Simulation summary

[LAK] stack of monoclinic HfO2(001) between TaN(001) electrodes (remark: one small model of the interface): Bader electrons gained by the electrode per unit interface area = -1.49 per nm²
[HSE] TiN(001)/a-ZrO2/TiN(001) stack with 5.2 × 10¹⁴ cm⁻² of additional O (remark: one small model of the interface): Bader electrons gained by the electrode per unit interface area = -5.67 per nm²